{"compound": "the gas-phase dissociative electron attachment e⁻ + PF4 → PF3⁻ + F", "method": "r2SCAN-D4//ωB97X-D3(BJ)", "remark": "not checked against measurements", "reaction threshold energy from thermochemistry at 0 K [eV]": 2.89}
{"compound": "ion-pair process e⁻ + CuCl(N2) → [CuCl]⁻ + [N2]⁺ + e⁻ (gas phase)", "method": "r2SCAN-D4//ωB97X-D3(BJ)", "remark": "not checked against measurements", "reaction threshold energy from thermochemistry at 0 K [eV]": 15.45}
{"compound": "gas-phase electron-impact dissociative ionization e + TaOCl2 → TaOCl⁺ + Cl + 2e", "method": "r2SCAN-D4//ωB97X-D3(BJ)", "remark": "not checked against measurements", "reaction threshold energy from thermochemistry at 0 K [eV]": 13.23}
{"compound": "the gas-phase ion-pair formation e⁻ + Mo(EtCp)(CO)(NO) → Mo(EtCp)(NO)⁻ + CO⁺ + e⁻", "method": "B2GP-PLYP-D3(BJ)//ωB97X-D3(BJ)", "remark": "not checked against measurements; the double hybrid and the other functionals disagree; spin-contaminated", "reaction threshold energy from thermochemistry at 0 K [eV]": 15.81}
{"compound": "Cl⁻ production by DEA to gas-phase MoF3Cl with MoF3 as the neutral fragment", "method": "ωB97M-V//ωB97X-D3(BJ)", "remark": "not checked against measurements", "reaction threshold energy from thermochemistry at 0 K [eV]": -0.33}
{"compound": "gas-phase dissociative electron attachment e⁻ + TaCl4(SMe) → TaCl4 + SMe⁻", "method": "PBE0-D3(BJ)//ωB97X-D3(BJ)", "remark": "not checked against measurements", "reaction threshold energy from thermochemistry at 0 K [eV]": 1.04}
{"compound": "gas-phase negative ion formation via e⁻ + TaO2H → TaO2⁻ + H", "method": "r2SCAN-D4//ωB97X-D3(BJ)", "remark": "not checked against measurements", "reaction threshold energy from thermochemistry at 0 K [eV]": 1.02}
{"compound": "gas-phase ion-pair formation e⁻ + In(OiPr)2 → In(OiPr)⁻ + OiPr⁺ (rearranged) + e⁻", "method": "B2GP-PLYP-D3(BJ)//ωB97X-D3(BJ)", "remark": "not checked against measurements", "reaction threshold energy from thermochemistry at 0 K [eV]": 6.69}
{"compound": "gas-phase dissociative electron attachment e⁻ + Al(MeCp)Me → Al(MeCp) + CH3⁻", "method": "ωB97M-V//ωB97X-D3(BJ)", "remark": "not checked against measurements", "reaction threshold energy from thermochemistry at 0 K [eV]": 0.90}
{"compound": "polar dissociation of an isolated FeO(OH) molecule to FeO⁺ and OH⁻ by electron impact", "method": "PBE0-D3(BJ)//ωB97X-D3(BJ)", "remark": "not checked against measurements; a ground state's spin is unsure", "reaction threshold energy from thermochemistry at 0 K [eV]": 10.80}
{"compound": "electron-impact ion-pair formation from gas-phase ZrCl4(OH2) giving ZrCl3(OH2)⁺ and Cl⁻", "method": "ωB97M-V//ωB97X-D3(BJ)", "remark": "not checked against measurements", "reaction threshold energy from thermochemistry at 0 K [eV]": 7.59}
{"compound": "gas-phase dissociative ionization e⁻ + Zr(CH2tBu)Cl3 → ZrCl3 + CH2tBu⁺ (rearranged) + 2 e⁻", "method": "PBE0-D3(BJ)//ωB97X-D3(BJ)", "remark": "not checked against measurements", "reaction threshold energy from thermochemistry at 0 K [eV]": 9.26}